Mg2SnSiN4 (Pc) was studied in LAK, where its effective mass of electrons equals 0.30 m₀.
Within DFT-PBE, a (11-20) slab of sodium yttrium chloride (Na3YCl6) (R-3) (3.5 Å thick film) (remark: doubtful: it includes the strain energy of another functional's geometry) is found to have a surface energy of 0.3 J/m^2.
A (11-20) slab of Co-Ag-Al compound CoAgAl4 (R-3m) (8.3 Å thick film) was studied in AM05, where its density of states within about 0.2 eV of the Fermi energy equals 0.521 states/eV per atom.
Hg substituting for Al in chalcopyrite AlAgSe2 (site fraction 1/8) was studied in RPBE (remark: doubtful: it includes the strain energy of another functional's geometry), where its energy of substitution equals 2.6 eV.
Within optB88-vdW, a neutral vacancy on the S sublattice (next to 3 Mo) in Mo3TaS6Se2 (Imm2) (24-atom simulation cell) is found to have a density of states within about 0.4 eV of the Fermi energy of 0.311 states/eV per atom.
Within PBE+D3, an atomically thin sheet of silver indium iodide (AgInI4) (P2/m) (2-layer) is found to have an energy of cleavage of 0.3 J/m^2.
Within DFT-r2SCAN, Mg5CdSe4S2 (Cm) is found to have an enthalpy of formation of -1.4 eV atom⁻¹.
Within DFT (LDA), H substituting for N (site 1 of 2) in Hf2CN (P2/m) (site fraction 1/6) (remark: doubtful: it includes the strain energy of another functional's geometry) is found to have an energy of substitution of 3.5 eV.
CdSrBa2Ge4Si (Cm) was studied in DFT-HSE06, where its calculated bandgap equals 0.0 eV.
Within PW91, ordered PdSi0.25Ge0.75 (I4mm) is found to have a density of states within about 0.4 eV of the Fermi energy of 0.261 states/eV per atom.
The (11-20) surface of Li2BiNbO6 (R-3) (5.3 Å film) was studied in DFT-r2SCAN, where its VBM depth below vacuum equals 7.1 eV.
Within DFT-PBEsol, B substituting for C in lutetium zinc tin carbide (Lu6ZnSnC2) (P4/mmm) (site fraction 1/6) is found to have a cell length a of 4.700 Å, a c-axis length of 9.447 Å, an average nearest-neighbor distance at the 6-coordinate dopant site of 2.387 Å and a lattice volume change on a per-atom basis of 1.394 %.
Within DFT-PBE, a neutral vacancy on the Al sublattice (site 7 of 7) in Ti-Ni-Al compound Ti4NiAl11 (P4mm) (32-atom simulation cell) (remark: doubtful) is found to have a total spin magnetic moment of the cell of 0.717 Bohr magnetons.
Within DFT-PBEsol, a neutral vacancy on the Hf sublattice (next to 4 N) in Hf4CN2 (Cmme) (28-atom simulation cell) is found to have a density of states within about 0.4 eV of the Fermi energy of 0.390 states/eV per atom.
Within LAK, a substitutional Ru dopant in fcc Tc (site fraction 1/27) is found to have a density of states within about 0.4 eV of the Fermi energy of 0.989 states/eV per atom.
A (100) slab of Co-Cu compound CoCu2 (C2/m) (12.2 Å thick film) was studied in DFT-r2SCAN, where its vacuum work function equals 4.9 eV.
the Li3PS4 (100) surface (I-42m) (5.5 Å thick film) was studied in DFT-PBEsol, where its electron affinity equals 3.0 eV.
cobalt nickel silicide (CoNi3Si2) (Pmc21) was studied in DFT-PBEsol, where its density of states within about 0.4 eV of the Fermi energy equals 0.520 states/eV per atom.
Within MACE-MPA-0 (machine-learned potential), a (110) slab of Co-Ni-Cu compound CoNiCu2 (Pmmm) (8.1 Å thick film) is found to have a surface energy of 1.6 J/m^2.
Within DFT (LDA), a sheet of α-SnO (P4/nmm) (4 layers) is found to have an energy of cleavage of 0.6 J/m^2.
the ordered CoGe0.4Si0.6 (100) surface (C2/m) (6.0 Å thick film) was studied in DFT-PBEsol, where its vacuum work function equals 4.8 eV.
Ge substituting for Al in Al2PSb (P-4m2) (1 in 16) was studied in DFT-PBE, where its cell length a equals 4.151 Å, its c-axis length equals 5.862 Å, its average nearest-neighbor distance at the 4-coordinate dopant site equals 2.606 Å and its lattice volume change on a per-atom basis equals 0.450 %.
ordered GeS0.2Te0.8 (Cm) was studied in DFT-PBE, where its cell length a equals 7.593 Å, its b lattice parameter equals 4.151 Å, its c-axis length equals 16.97 Å, its density equals 5.661 g/cc, its avg. NN distance r_NN equals 2.739 Å and its conventional unit cell angle β equals 96.62 deg.
Within DFT-PBEsol, ordered In1.5Al0.5O3 (R3) is found to have a second-order elastic constant C44 of 71.54 GPa, a Poisson's ratio (Voigt–Reuss–Hill average) of 0.311, a longitudinal sound speed in the polycrystalline material of 6.459 km s⁻¹, a transverse wave speed c_T in a polycrystalline solid of 3.380 km s⁻¹ and a Debye characteristic temperature from elastic data of 498.1 K.